{"formula": "V2AlC", "sg": "P63/mmc", "case": "Zn diffusion via vacancies, on Al's site, paired with a vacancy of Al", "xc": "RPBE on r²SCAN geometries", "remark": "not checked against measurements", "solute–vacancy binding enthalpy at 0 K (positive when the pair is bound) [eV]": -0.05}
{"formula": "IrAl", "sg": "Pm-3m", "case": "vanadium diffusion via vacancies, on Al's site, paired with a vacancy of Al", "xc": "optB86b-vdW on r²SCAN geometries", "remark": "not checked against measurements", "solute–vacancy binding enthalpy at 0 K (positive when the pair is bound) [eV]": -0.01}
{"formula": "Ta", "sg": "Im-3m", "case": "K migration by the vacancy mechanism, on Ta's site, paired with a vacancy of Ta", "xc": "optB86b-vdW on r²SCAN geometries", "remark": "not checked against measurements; may not be converged with the cell's size", "solute–vacancy binding enthalpy at 0 K (positive when the pair is bound) [eV]": 1.64}
{"formula": "NbAl3", "sg": "I4/mmm", "case": "Ag diffusion via vacancies, on Al's site, paired with a vacancy of Al", "xc": "RPBE on r²SCAN geometries", "remark": "not checked against measurements", "solute–vacancy binding enthalpy at 0 K (positive when the pair is bound) [eV]": -0.16}
{"formula": "Ta2AlC", "sg": "P63/mmc", "case": "Mo diffusion via vacancies, on Al's site, paired with a vacancy of Al", "xc": "optB86b-vdW on r²SCAN geometries", "remark": "not checked against measurements", "solute–vacancy binding enthalpy at 0 K (positive when the pair is bound) [eV]": -0.03}
{"formula": "RhAl", "sg": "Pm-3m", "case": "Ti migration by the vacancy mechanism, on Rh's site, paired with a vacancy of Rh", "xc": "PBEsol on r²SCAN geometries", "remark": "not checked against measurements", "solute–vacancy binding enthalpy at 0 K (positive when the pair is bound) [eV]": 0.17}
{"formula": "RuTi", "sg": "Pm-3m", "case": "Y diffusion via vacancies, on Ti's site, paired with a vacancy of Ti", "xc": "RPBE on r²SCAN geometries", "remark": "not checked against measurements", "solute–vacancy binding enthalpy at 0 K (positive when the pair is bound) [eV]": 0.19}
{"formula": "Ru2Al3", "sg": "I4/mmm", "case": "Mg diffusion via vacancies, on Al's site, paired with a vacancy of Al", "xc": "PBEsol on r²SCAN geometries", "remark": "not checked against measurements", "solute–vacancy binding enthalpy at 0 K (positive when the pair is bound) [eV]": 0.13}